First-principles data

Nb$_{6}$Mo [C2/m, #12] / DFT (LDA) / average DOS within approximately ±0.2 eV of the Fermi level: 1.236 states/eV per atom
SrGeCl$_{6}$ [Fm-3m, #225] / rev-vdW-DF2 / isotropic shear modulus μ (Hill approximation): 8.11 GPa / E$_{VRH}$: 21.91 GPa / single-crystal elastic constant C11: 64.21 GPa / single-crystal elastic constant C12: 4.85 GPa / single-crystal elastic constant C44: 1.98 GPa